Relaxed structures from a DFT study of an ordered monolayer of the sulfonic acid C10H5F17O3S (R-SO3H → RSO3* + H*, R = 1H,1H,2H,2H-perfluorodecyl, H* on a surface anion) on bare rutile SnO2(110)

They can include metastable forms, forms that only their symmetry keeps from distorting, and reference structures, such as a clean host or a free molecule. Many lattices were held, and may come from another functional. Learned potentials proposed many of the starting structures, and made any amorphous part.

A slab (20 C, 34 F, 10 H, 86 O, 2 S and 40 Sn atoms), relaxed in rev-vdW-DF2 with the first 60 atoms held:
192
Lattice="13.1059 9.1646 0 -3.8451 5.4987 0 0 0 48" pbc="T T F"
O 0.697 4.582 1
O 3.318 6.415 1
O 5.939 8.248 1
O 8.56 10.081 1
O 11.181 11.913 1
Sn -0.614 3.666 2.164
Sn 2.007 5.498 2.164
Sn 4.628 7.331 2.164
Sn 7.249 9.164 2.164
Sn 9.871 10.997 2.164
O 0.594 1.937 2.285
O 3.216 3.77 2.285
O -1.823 5.394 2.286
O 5.837 5.603 2.285
O 0.799 7.226 2.286
O 8.458 7.436 2.285
O 3.42 9.059 2.286
O 11.079 9.269 2.285
O 6.041 10.892 2.286
O 8.662 12.725 2.286
Sn 2.619 1.833 2.57
Sn 5.24 3.666 2.57
Sn 7.861 5.498 2.57
Sn 10.483 7.331 2.57
Sn 13.104 9.164 2.57
O 0.697 4.582 3.616
O 3.318 6.415 3.616
O 5.939 8.248 3.616
O 8.56 10.08 3.616
O 11.181 11.913 3.616
O 2.619 1.833 4.556
O 5.24 3.666 4.556
O 7.861 5.499 4.556
O 10.482 7.332 4.556
O 13.103 9.165 4.556
Sn 0.696 4.582 5.634
Sn 3.317 6.415 5.634
Sn 5.939 8.248 5.634
Sn 8.56 10.081 5.634
Sn 11.181 11.914 5.634
O 0.139 2.589 5.745
O 2.76 4.421 5.745
O -1.368 4.743 5.744
O 5.381 6.254 5.745
O 1.254 6.576 5.744
O 8.002 8.087 5.745
O 3.875 8.409 5.744
O 10.624 9.92 5.745
O 6.496 10.242 5.744
O 9.117 12.075 5.744
Sn 1.308 0.917 5.898
Sn 3.93 2.749 5.898
Sn 6.551 4.582 5.898
Sn 9.172 6.415 5.898
Sn 11.793 8.248 5.898
O 2.619 1.833 7.166
O 5.24 3.666 7.166
O 7.861 5.498 7.166
O 10.483 7.331 7.166
O 13.104 9.164 7.166
O 5.939 8.251 7.747
O 0.703 4.592 7.763
O 3.298 6.403 7.761
O 8.574 10.096 7.759
O 11.17 11.907 7.769
Sn 4.617 7.326 9.042
Sn 7.255 9.171 9.031
Sn -0.614 3.668 9.059
Sn 2.004 5.498 9.107
O 5.805 5.663 9.138
O 3.461 9.011 9.15
Sn 9.871 11.002 9.107
Sn -0.004 0.009 9.244
O 0.568 1.992 9.166
O 3.178 3.812 9.216
O -1.79 5.348 9.173
O 0.829 7.182 9.215
O 8.423 7.486 9.197
O 11.034 9.31 9.207
O 6.073 10.846 9.195
O 8.686 12.679 9.215
Sn 5.247 3.676 9.264
Sn 7.854 5.496 9.276
Sn -1.227 7.327 9.284
Sn 10.474 7.327 9.285
O -1.899 2.755 10.438
O 0.668 4.57 10.425
O 3.349 6.428 10.434
O 5.941 8.253 10.383
O 8.529 10.062 10.419
O 0.005 0.055 11.274
O 5.303 3.731 11.295
O 7.828 5.488 11.325
O -1.242 7.298 11.374
O 10.443 7.307 11.382
O 1.272 6.569 12.446
Sn 5.927 8.256 12.385
O 9.114 12.08 12.43
O 2.731 4.417 12.466
Sn 0.687 4.605 12.479
Sn 3.323 6.398 12.507
O 10.581 9.927 12.494
Sn 8.536 10.115 12.47
Sn 11.173 11.912 12.502
Sn 0.147 8.287 12.616
Sn 11.826 8.288 12.639
Sn 1.268 0.904 12.731
O 0.119 2.637 12.71
O -1.352 4.722 12.693
O 5.378 6.314 12.689
Sn 9.097 6.395 12.719
O 7.954 8.145 12.716
O 3.92 8.375 12.708
O 6.492 10.215 12.679
Sn 6.554 4.584 12.85
O 7.875 5.534 14.03
O -1.163 7.329 14.014
O 1.358 9.117 13.969
O 6.672 12.839 14.02
O 9.245 14.63 13.957
O 3.106 6.09 14.644
O 8.697 10.394 14.634
O 10.876 11.645 14.641
O 0.904 4.877 14.651
H 2.438 2.396 14.786
H 10.238 7.9 14.781
S 2.15 5.231 15.422
S 9.916 10.793 15.426
O 2.757 4.056 16.011
F 3.592 8.624 15.999
O 10.535 9.649 16.052
H 8.515 12.538 16.13
H -2.285 4.251 16.236
H 0.985 7.116 16.152
C 9.294 11.958 16.647
C 1.574 6.352 16.683
C 10.441 12.86 17.106
F -1.568 6.257 17.241
C 2.962 8.429 17.207
F 1.755 9.097 17.171
H 0.899 5.753 17.309
F 5.352 10.652 17.253
F 7.062 5.747 17.369
H 3.666 6.405 17.382
H -1.837 3.107 17.535
C 2.721 6.956 17.509
H 8.848 11.356 17.453
F 12.715 9.05 17.75
F 8.552 7.911 18.05
C 4.227 10.615 18.029
C -3.112 4.697 18.151
C 3.843 9.11 18.296
C -2.005 5.755 18.441
F 5.002 8.391 18.427
F 0.753 2.375 18.543
H 2.452 6.893 18.572
F 6.56 12.561 18.93
F -0.951 5.103 19.04
C 9.074 7.288 19.145
F -0.155 7.724 19.075
F 10.086 9.956 19.2
C 1.426 1.479 19.33
F 2.365 4.458 19.303
F 9.686 13.225 19.335
C 8.356 5.906 19.353
F 3.159 9.033 19.486
C 2.663 2.199 19.98
F 7.162 6.141 19.978
F 5.298 10.634 20.161
F 0.596 1.07 20.328
F 4.227 6.161 20.266
F 7.657 8.786 20.344
C 2.381 3.674 20.424
C 8.909 8.241 20.385
C 9.956 9.4 20.446
F 11.157 8.89 20.83
F 1.156 3.739 21.018
F 8.517 11.247 21.012
F 4.682 3.712 21.111
F -0.793 6.978 21.073
C 3.46 4.232 21.429
C 3.583 5.79 21.411
F 2.327 6.337 21.414
C 9.592 10.553 21.439
F 9.033 7.505 21.53
F 10.646 11.395 21.524
F 4.553 7.726 22.369
C 4.38 6.407 22.605
F 3.123 3.826 22.686
F 5.592 5.818 22.714
F 9.332 10.053 22.669
F 3.711 6.26 23.767

A slab (20 C, 34 F, 10 H, 86 O, 2 S and 40 Sn atoms), relaxed in rev-vdW-DF2 with the first 60 atoms held:
192
Lattice="-14.3298 -1.8329 0 1.2239 -7.3316 0 0 0 48" pbc="T T F"
O -3.322 -6.416 1
O -12.409 -4.583 1
O -0.701 -4.583 1
O -9.788 -2.75 1
O -7.167 -0.917 1
Sn -4.632 -7.332 2.164
Sn -2.011 -5.499 2.164
Sn -11.099 -3.666 2.164
Sn 0.61 -3.666 2.164
Sn -8.477 -1.833 2.164
O -8.462 -7.437 2.286
O -12.511 -7.227 2.285
O -0.803 -7.227 2.285
O -5.841 -5.604 2.286
O -9.89 -5.394 2.285
O -3.22 -3.771 2.286
O -7.269 -3.561 2.285
O -12.307 -1.938 2.286
O -0.599 -1.938 2.286
O -4.648 -1.729 2.285
Sn -10.487 -7.332 2.57
Sn -7.866 -5.499 2.57
Sn -5.245 -3.666 2.57
Sn -2.623 -1.833 2.57
Sn -0.002 0 2.57
O -3.322 -6.416 3.616
O -12.409 -4.583 3.616
O -0.701 -4.583 3.616
O -9.788 -2.75 3.616
O -7.167 -0.917 3.616
O -10.487 -7.331 4.556
O -7.866 -5.498 4.556
O -5.245 -3.666 4.556
O -2.624 -1.833 4.556
O -0.003 0 4.556
Sn -3.322 -6.415 5.634
Sn -12.41 -4.582 5.634
Sn -0.701 -4.582 5.634
Sn -9.788 -2.749 5.634
Sn -7.167 -0.916 5.634
O -8.007 -8.088 5.744
O -12.967 -6.576 5.745
O -1.258 -6.576 5.745
O -5.386 -6.255 5.744
O -10.346 -4.743 5.745
O -2.765 -4.422 5.744
O -7.725 -2.91 5.745
O -11.852 -2.589 5.744
O -0.144 -2.589 5.744
O -5.103 -1.077 5.745
Sn -11.798 -8.248 5.898
Sn -9.176 -6.415 5.898
Sn -6.555 -4.582 5.898
Sn -3.934 -2.749 5.898
Sn -1.313 -0.916 5.898
O -10.487 -7.332 7.166
O -7.866 -5.499 7.166
O -5.245 -3.666 7.166
O -2.623 -1.833 7.166
O -0.002 0 7.166
O -12.407 -4.584 7.749
O -5.957 -8.243 7.773
O -3.32 -6.411 7.772
O -0.72 -4.592 7.761
O -9.78 -2.723 7.765
Sn -11.088 -3.655 9.037
Sn 0.593 -3.67 9.033
Sn -4.632 -7.333 9.083
Sn -2.022 -5.502 9.116
Sn -8.471 -1.827 9.114
O -4.681 -1.679 9.139
O -8.434 -7.481 9.214
Sn -10.492 -7.328 9.248
O -12.553 -7.178 9.176
O -0.827 -7.172 9.206
O -5.815 -5.652 9.207
O -9.921 -5.339 9.183
O -3.183 -3.822 9.159
O -7.315 -3.518 9.187
O -12.281 -1.987 9.198
O -0.556 -1.975 9.199
Sn 1.219 -7.324 9.284
Sn -7.865 -5.499 9.278
Sn -5.243 -3.66 9.253
Sn -2.63 -1.833 9.257
O -12.395 -4.599 10.374
O -0.667 -4.562 10.435
O -9.827 -2.757 10.443
O -3.332 -6.441 10.453
O -7.146 -0.92 10.452
O -10.547 -7.285 11.291
O -5.242 -3.62 11.279
O -2.641 -1.845 11.286
O -7.883 -5.485 11.362
O -14.299 -1.837 11.382
Sn -12.4 -4.596 12.365
O -2.773 -4.445 12.441
O -7.991 -8.068 12.477
O -1.238 -6.539 12.52
Sn -3.311 -6.414 12.535
Sn -0.737 -4.542 12.501
O -7.771 -2.912 12.535
Sn -9.816 -2.703 12.506
Sn -7.16 -0.944 12.527
Sn -11.781 -8.214 12.733
O -13 -6.525 12.734
Sn -9.215 -6.424 12.681
O -5.377 -6.304 12.693
O -10.386 -4.695 12.716
Sn -6.496 -4.557 12.652
O -11.877 -2.64 12.695
O -0.077 -2.587 12.655
O -5.124 -1.034 12.691
Sn -1.364 -0.943 12.668
Sn -3.937 -2.748 12.755
O -5.255 -3.684 13.943
O -2.585 -1.858 13.949
O -10.459 -7.348 13.964
O -7.835 -5.514 14
O -0.006 -0.042 14.033
O -2.934 -6.21 14.721
H -8.066 -4.889 14.738
O -1.007 -4.61 14.656
O -9.644 -2.501 14.66
O -7.525 -1.169 14.729
H 0.755 -6.976 14.815
S -1.72 -5.691 15.44
S -8.367 -2.203 15.42
H -2.87 -3.057 15.717
H -4.221 -4.203 15.83
O -7.675 -3.421 15.785
H -9.423 -7.862 15.87
O -0.794 -6.713 15.887
H -8.036 -6.766 16.036
F -10.132 -5.2 16.397
C -3.382 -3.766 16.396
C -8.616 -7.546 16.552
F -4.755 -1.935 16.822
C -2.403 -4.84 16.859
C -8.942 -1.396 16.902
F -11.459 -6.88 16.988
F -12.194 -3.508 17.314
C -10.477 -6.041 17.431
H -1.534 -4.436 17.404
H -2.862 -5.643 17.454
C -3.976 -2.876 17.465
H -9.474 -2.182 17.458
H -8.031 -1.112 17.454
C -9.235 -6.927 17.788
F -13.318 -5.333 17.911
F -5.879 -4.218 17.893
F -2.996 -2.195 18.164
F -0.523 -1.325 18.192
C -12.388 -4.42 18.318
F -8.314 -6.159 18.472
C -4.86 -3.573 18.538
C -11.023 -5.146 18.594
F -9.666 -7.903 18.665
F -12.34 -8.815 18.84
F -10.089 -4.176 18.83
F -1.15 -6.756 19.094
F -5.742 -1.397 19.118
F -4.1 -4.523 19.181
C -14.121 -2.666 19.23
F -7.765 -3.036 19.368
C -12.966 -3.676 19.579
F -11.166 -5.911 19.715
C -5.453 -2.623 19.651
F -11.971 -2.987 20.203
C -0.476 -6.668 20.264
F 0.212 -5.507 20.281
C -6.765 -3.181 20.292
F -13.449 -4.621 20.437
C -0.747 -0.562 20.441
F -6.597 -4.506 20.567
F -4.517 -2.455 20.63
F -1.528 -1.658 20.647
F -9.455 -1.841 21.091
F -1.367 -6.656 21.278
F -6.97 -1.112 21.481
C -7.21 -2.45 21.609
F 0.012 -0.333 21.555
F -9.07 -3.952 21.681
C -8.735 -2.65 21.926
F -6.47 -2.932 22.648
F -9.914 -8.363 23.046
F -11.339 -3.221 23.16
C -9.13 -2.315 23.401
C -10.668 -2.149 23.64
F -8.527 -1.147 23.773
F -8.694 -3.318 24.213
F -10.89 -2.055 24.969

A slab (80 O and 40 Sn atoms), relaxed in rev-vdW-DF2 with the first 60 atoms held:
120
Lattice="-14.3298 -1.8329 0 1.2239 -7.3316 0 0 0 48" pbc="T T F"
O -3.322 -6.416 1
O -12.409 -4.583 1
O -0.701 -4.583 1
O -9.788 -2.75 1
O -7.167 -0.917 1
Sn -4.632 -7.332 2.164
Sn -2.011 -5.499 2.164
Sn -11.099 -3.666 2.164
Sn 0.61 -3.666 2.164
Sn -8.477 -1.833 2.164
O -8.462 -7.437 2.286
O -12.511 -7.227 2.285
O -0.803 -7.227 2.285
O -5.841 -5.604 2.286
O -9.89 -5.394 2.285
O -3.22 -3.771 2.286
O -7.269 -3.561 2.285
O -12.307 -1.938 2.286
O -0.599 -1.938 2.286
O -4.648 -1.729 2.285
Sn -10.487 -7.332 2.57
Sn -7.866 -5.499 2.57
Sn -5.245 -3.666 2.57
Sn -2.623 -1.833 2.57
Sn -0.002 0 2.57
O -3.322 -6.416 3.616
O -12.409 -4.583 3.616
O -0.701 -4.583 3.616
O -9.788 -2.75 3.616
O -7.167 -0.917 3.616
O -10.487 -7.331 4.556
O -7.866 -5.498 4.556
O -5.245 -3.666 4.556
O -2.624 -1.833 4.556
O -0.003 0 4.556
Sn -3.322 -6.415 5.634
Sn -12.41 -4.582 5.634
Sn -0.701 -4.582 5.634
Sn -9.788 -2.749 5.634
Sn -7.167 -0.916 5.634
O -8.007 -8.088 5.744
O -12.967 -6.576 5.745
O -1.258 -6.576 5.745
O -5.386 -6.255 5.744
O -10.346 -4.743 5.745
O -2.765 -4.422 5.744
O -7.725 -2.91 5.745
O -11.852 -2.589 5.744
O -0.144 -2.589 5.744
O -5.103 -1.077 5.745
Sn -11.798 -8.248 5.898
Sn -9.176 -6.415 5.898
Sn -6.555 -4.582 5.898
Sn -3.934 -2.749 5.898
Sn -1.313 -0.916 5.898
O -10.487 -7.332 7.166
O -7.866 -5.499 7.166
O -5.245 -3.666 7.166
O -2.623 -1.833 7.166
O -0.002 0 7.166
O -3.317 -6.424 7.745
O -12.403 -4.593 7.744
O -0.694 -4.591 7.745
O -9.782 -2.757 7.744
O -7.16 -0.924 7.744
Sn -4.63 -7.336 9.03
Sn -2.008 -5.503 9.028
Sn -11.096 -3.67 9.026
Sn 0.613 -3.671 9.029
Sn -8.475 -1.836 9.027
O -8.422 -7.494 9.164
O -12.547 -7.177 9.196
O -0.838 -7.176 9.196
O -5.801 -5.662 9.164
O -9.926 -5.343 9.197
O -3.179 -3.83 9.164
O -7.305 -3.509 9.194
O -12.266 -1.997 9.165
O -0.558 -1.997 9.163
O -4.684 -1.678 9.195
Sn -10.482 -7.339 9.296
Sn -7.861 -5.504 9.297
Sn -5.24 -3.674 9.295
Sn -14.327 -1.842 9.295
Sn -2.619 -1.84 9.296
O -5.951 -8.239 10.394
O -3.328 -6.407 10.393
O -12.415 -4.574 10.393
O -0.708 -4.573 10.393
O -9.794 -2.741 10.391
O -10.465 -7.366 11.345
O -7.843 -5.528 11.346
O -5.221 -3.699 11.342
O -14.31 -1.866 11.343
O -2.601 -1.864 11.344
Sn -3.318 -6.421 12.399
Sn -12.404 -4.59 12.398
Sn -0.698 -4.588 12.4
Sn -9.786 -2.755 12.396
Sn -7.165 -0.923 12.4
O -7.964 -8.153 12.747
O -12.995 -6.537 12.663
O -1.287 -6.536 12.671
O -5.342 -6.32 12.747
O -10.373 -4.703 12.669
O -2.72 -4.486 12.747
O -7.755 -2.87 12.67
O -11.807 -2.654 12.746
O -0.097 -2.654 12.747
O -5.133 -1.038 12.665
Sn -11.792 -8.258 12.815
Sn -9.17 -6.425 12.824
Sn -6.549 -4.591 12.816
Sn -3.929 -2.758 12.818
Sn -1.307 -0.926 12.819
O -10.501 -7.318 14.013
O 1.213 -7.319 14.01
O -7.871 -5.489 14.014
O -5.255 -3.652 14.011
O -2.633 -1.821 14.012
